First-principles data

## bare (110)-oriented tungsten surface, W atom (bonded to 6 F) of intact adsorbed WF6, coverage 0.88 per nm²
RPBE ΔSCF on r2SCAN+rVV10 geometries results
remark: its lab check passed, but had no case like this; at best metastable, as a reacted form is lower; less sure for a transition metal in a compound
W 4f7/2 BE (vs. E_F, one-point calibration to experiment): 33.97 eV
W 4f7/2 chemical shift referenced to the substrate's own W 4f7/2 line: 2.58 eV